CsAlC2S5O (space group P1) by SevenNet-0 (machine-learned potential) -> atomic volume 23 Å3/atom
GaNbO4 (space group F-43m), +1.5% uniaxial strain along [110] by GGA-PBEsol -> frequency of the lowest Γ-point optical mode (negative values denote imaginary frequencies) 25.98 cm^-1, one-third of the trace of the high-frequency dielectric tensor 2.462, orientationally averaged refractive index in the long-wavelength limit 1.569
Ga5As4Sb (space group Imm2, No. 44), on the lattice of Al5As4Sb by r2SCAN meta-GGA (remark: without LO-TO splitting) -> highest Γ-point phonon frequency 261 cm^-1
LiMgH3 (space group R3c) by r2SCAN+D3(BJ) -> one-third of the trace of the high-frequency dielectric tensor 3.628, orientationally averaged refractive index in the long-wavelength limit 1.905, optical anisotropy Δn (n_e − n_o) 0.011
Zn3S2Se (space group P3m1, No. 156), +1.5% biaxial strain in the (0001) plane by PET-OMAD-S+D3(BJ) (machine-learned potential) -> mean phonon thermal conductivity κ_ph at a temperature of 300 K 17.62 W/m·K, in-plane (⊥ c) lattice thermal conductivity at 300 K 18.62 W/m·K, lattice thermal conductivity parallel to c (300 K) 15.60 W/m·K, directionally averaged lattice thermal conductivity at 300 K without isotope scattering 18.58 W/m·K
TaSiP (space group P4/nmm, No. 129) by SG4 -> density of electronic states g(E) within roughly 0.2 eV on either side of the Fermi level 0.226 states/eV per atom
ScO2 (space group C2/m), -1.5% uniaxial strain along [100] by GGA-PBEsol -> strain energy 1.747 meV atom⁻¹, uniaxial tensile stress (negative in compression) -3.495 GPa
Ti2TaSn (space group Ama2) by MACE-MPA-0 (machine-learned potential) (remark: without LO-TO splitting) -> highest Γ-point phonon frequency 262 cm^-1
PbGe8Si3 (space group P3m1), +0.75% shear strain between [1-100] and [11-20] by GFN1-xTB (tight binding) -> frequency of the lowest Γ-point optical mode (negative values denote imaginary frequencies) 19.89 cm^-1
magnesium aluminum selenide (MgAl2Se4) (space group I-42m, No. 121) by HLE16 -> direction-averaged hole mass m_h (harmonic mean) 1.484 m0
zirconium titanium niobium silicide (ZrTiNb2Si2) (space group P4mm, No. 99) by revTPSS -> density of electronic states g(E) within roughly 0.2 eV on either side of the Fermi level 0.482 states/eV per atom
Sc2InGaN4 (space group R-3m) by PET-OMAD-S (machine-learned potential) -> bulk modulus 197 GPa
molybdenum nitride (MoN2) (space group P-6m2, No. 187), -3% biaxial strain in the (0001) plane by GGA-PBEsol (remark: without LO-TO splitting) -> highest Γ-point phonon frequency 1127 cm^-1
InB5P4As2 (space group P3m1, No. 156) by MS0 -> computed bandgap energy 0.0 eV
Ca2MgSbBi (space group Cmc2_1, No. 36) by PET-OMAD-S+D3(BJ) (machine-learned potential) -> atomic volume 28 Å3/atom
tantalum oxide (TaO) (space group R-3m, No. 166), at 8 GPa by HSE06 hybrid DFT -> frequency of the lowest Γ-point optical mode (negative values denote imaginary frequencies) 228.4 cm^-1